Computed values

Q: What does r²SCAN on HSE06 geometries give for a defect pair of a nitrogen interstitial defect and a fluorine-on-carbon substitution in 4H-silicon carbide (4H polytype, charge +1, spin 1/2, on the hexagonal site of C, about Cs symmetry, nucleus: Si with 4 C at 1.88 Å, 4.26 Å from the atom with the most spin) (remark: a lower, rearranged state exists; the isotropic part lacks core polarization)?
A: The A_iso(²⁹Si) is -14.1 MHz and the anisotropic ²⁹Si hyperfine constant b (A∥ = a + 2b) is -4.11 MHz.

Task: estimate the r²SCAN on HSE06 geometries result for an arsenic-on-silicon substitution in beta-silicon nitride (space group P6₃/m) (charge -2, spin 1/2, about C1 symmetry, nucleus: Si with 4 N at 1.71 to 1.77 Å, 3.11 Å from the atom with the most spin) (remark: this charge is never the stable one; the isotropic part lacks core polarization).
Answer: A_iso(²⁹Si) -16.6 MHz and anisotropic ²⁹Si hyperfine constant b (A∥ = a + 2b) -1.06 MHz

Q: What does PBEsol on HSE06 geometries give for interstitial Zr in diamond cubic Si (space group Fd-3m) (charge +2, spin 1, about C3v symmetry, nucleus: Si with 4 Si at 2.35 to 2.53 Å and 1 Zr at 2.79 Å, 2.79 Å from the atom with the most spin, mean of 3 alike) (remark: the isotropic part lacks core polarization)?
A: The A_iso(²⁹Si) is 1.07 MHz and the anisotropic ²⁹Si hyperfine constant b (A∥ = a + 2b) is -1.81 MHz.

Task: estimate the HSE result for a defect pair of a carbon-on-silicon substitution and an aluminum-on-silicon substitution in alpha-quartz silica (space group P3₂21) (charge +1, spin 1, about C1 symmetry, nucleus: Si with 4 O at 1.59 to 1.68 Å, 4.41 Å from the atom with the most spin) (remark: the isotropic part lacks core polarization).
Answer: A_iso(²⁹Si) 14.2 MHz and anisotropic ²⁹Si hyperfine constant b (A∥ = a + 2b) 0.38 MHz